{"formula": "InCuS2", "sg": "P3m1", "case": "on the lattice of YCuS2", "xc": "SevenNet-0+D3(BJ) (machine-learned potential)", "lowest zone-center optical phonon frequency (negative if imaginary) [cm^-1]": 51.13}
{"formula": "rhombohedral K3Ag3As2", "sg": "R-3m, no. 166", "xc": "r²SCAN+D3(BJ)", "E_form [eV per atom]": -0.43}
{"formula": "tetragonal Mg2CdZnSe4", "sg": "P-4m2, no. 115", "xc": "r2SCAN meta-GGA", "calculated E_gap [eV]": 2.20}
{"formula": "cubic NiZrF6", "sg": "Fm-3m, no. 225", "case": "(001) plane strained biaxially by -1.5%", "xc": "GGA-PBEsol", "remark": "without LO-TO splitting", "highest optical phonon frequency at Γ [cm^-1]": 688}
{"formula": "Cd2SnSiAs4", "sg": "I-42m", "xc": "GGA-PBEsol", "lowest zone-center optical phonon frequency (negative if imaginary) [cm^-1]": 43.97}
{"formula": "orthorhombic PbCd2Te3", "sg": "Pmn2_1, no. 31", "xc": "HSE12s", "calculated Eg (direct) [eV]": 1.958}
{"formula": "cubic Na4Cl3Br", "sg": "Pm-3m, no. 221", "xc": "GGA-PBEsol", "calculated E_gap [eV]": 4.71}
{"formula": "tetragonal TiNbWAl", "sg": "P4mm, no. 99", "case": "under 7.5 GPa pressure", "xc": "r2SCAN meta-GGA", "length of lattice vector a [Å]": 3.237, "c-axis length [Å]": 6.032, "mass per unit volume [g/cm^3]": 9.239, "mean nearest-neighbour distance [Å]": 2.722, "d_min(Al–first shell) [Å]": 2.746, "distance from Al to its farthest first-shell neighbor [Å]": 3.237}
{"formula": "orthorhombic VMo5", "sg": "Cmmm, no. 65", "xc": "r2SCAN meta-GGA", "mean density of states in a window of roughly ±0.2 eV centred on EF [states/eV per atom]": 0.501}
{"formula": "tetragonal Ta2Ni", "sg": "I4/mmm, no. 139", "xc": "r2SCAN meta-GGA", "mass per unit volume [g/cm^3]": 15.09, "mean nearest-neighbour distance [Å]": 2.688, "length of lattice vector a [Å]": 2.785, "c-axis length [Å]": 11.94, "average of the 12 shortest interatomic distances from the Ni site [Å]": 2.720}
{"formula": "Hf3Fe2Ni", "sg": "P4/mmm", "xc": "HSE06 hybrid DFT", "single-crystal elastic constant C33 [GPa]": 274.1, "single-crystal elastic constant C44 [GPa]": 87.57, "Poisson's ratio (Hill)": 0.276, "vL (polycrystal) [km s⁻¹]": 4.792, "vt (polycrystal) [km s⁻¹]": 2.665, "ΘD (elastic) [K]": 353.8}
{"formula": "Sn2Pb2STe2Se", "sg": "Pm", "xc": "DFT-LDA", "E_form [eV per atom]": -0.37}
{"formula": "rhombohedral YInCO", "sg": "R-3m, no. 166", "xc": "HSE06 hybrid DFT", "volume [Å3/atom]": 15.5}
{"formula": "tetragonal HfZr4", "sg": "I4/m, no. 87", "xc": "PET-OMat-S (machine-learned potential)", "volume [Å3/atom]": 23.1}
{"formula": "tetragonal InHfZn", "sg": "I4mm, no. 107", "xc": "r2SCAN meta-GGA", "basal-plane ρλ [10⁻¹⁶ Ω m²]": 10.30, "ρλ along the c-axis [10⁻¹⁶ Ω m²]": 28.76}
{"formula": "Ra2LuBiO6", "sg": "C2/m", "case": "on the lattice of Ra2LaBiO6", "xc": "GGA-PBEsol", "calculated Eg (direct) [eV]": 0.865}
{"formula": "tetragonal AgTi4", "sg": "I4/mmm, no. 139", "xc": "r2SCAN meta-GGA", "lowest zone-center optical phonon frequency (negative if imaginary) [cm^-1]": 99.67}
{"formula": "GaAlO3", "sg": "P21/m", "xc": "MACE-MPA-0 (machine-learned potential)", "remark": "without LO-TO splitting", "highest optical phonon frequency at Γ [cm^-1]": 784}
{"formula": "Li4Cu", "sg": "I4/mmm", "xc": "HSE06 hybrid DFT", "mean density of states in a window of roughly ±0.2 eV centred on EF [states/eV per atom]": 0.358}
{"formula": "Ag2AsS3", "sg": "Imm2", "xc": "GGA-PBEsol", "length of lattice vector a [Å]": 4.399, "unit-cell parameter b [Å]": 11.43, "c-axis length [Å]": 5.134, "mass per unit volume [g/cm^3]": 4.976, "mean nearest-neighbour distance [Å]": 2.343, "d_min(As–first shell) [Å]": 2.235}
{"formula": "chalcopyrite GaAlN2", "xc": "MS-B86bl", "volume [Å3/atom]": 11.0}
{"formula": "rhombohedral V4Pt", "sg": "R-3m, no. 166", "xc": "HSE06 hybrid DFT", "mean density of states in a window of roughly ±0.2 eV centred on EF [states/eV per atom]": 0.601}
{"formula": "trigonal MgZn3S3Te", "sg": "P3m1, no. 156", "case": "constrained to the CdZn3S3Te lattice", "xc": "DFT-LDA", "calculated E_gap [eV]": 0.00}
{"formula": "monoclinic YAgSn2S4", "sg": "P2/m, no. 10", "case": "+2% [001] uniaxial strain, lateral dimensions fixed", "xc": "PET-OMat-S (machine-learned potential)", "strain energy per atom [meV per atom]": 3.135, "uniaxial stress (+ tensile, − compressive) [GPa]": 2.132}
{"formula": "hexagonal Y2CN2O2", "sg": "P6_3/mmc, no. 194", "xc": "SevenNet-l3i5 (machine-learned potential)", "volume [Å3/atom]": 14.3}
{"formula": "tetragonal Ca2MoInN", "sg": "P4/mmm, no. 123", "xc": "DFT-LDA", "net magnetization [Bohr magnetons per atom]": 0.08}
{"formula": "MgZnO2", "sg": "P4/mmm", "case": "1 + 1 superlattice", "xc": "r2SCAN meta-GGA", "volume [Å3/atom]": 9.5}
{"formula": "trigonal MgCd2ZnSe4", "sg": "P3m1, no. 156", "xc": "r2SCAN meta-GGA", "remark": "without LO-TO splitting", "highest optical phonon frequency at Γ [cm^-1]": 302}
{"formula": "cubic TlRbSe", "sg": "F-43m, no. 216", "xc": "GGA-PBEsol", "remark": "without LO-TO splitting", "highest optical phonon frequency at Γ [cm^-1]": 105}
{"formula": "KAgSe", "sg": "P4/nmm", "xc": "GGA-PBEsol", "remark": "without LO-TO splitting", "highest optical phonon frequency at Γ [cm^-1]": 149}
{"formula": "Y2PdN2", "sg": "I4/mmm", "xc": "GGA-PBEsol", "mass per unit volume [g/cm^3]": 7.054, "mean nearest-neighbour distance [Å]": 2.158, "length of lattice vector a [Å]": 3.411, "c-axis length [Å]": 12.64, "average of the 2 shortest interatomic distances from the Pd site [Å]": 2.078}
{"formula": "orthorhombic SnSTe", "sg": "I2_12_12_1, no. 24", "case": "-1% uniaxial strain parallel to [100]", "xc": "r2SCAN meta-GGA", "strain energy per atom [meV per atom]": 0.194, "uniaxial stress (+ tensile, − compressive) [GPa]": -0.175}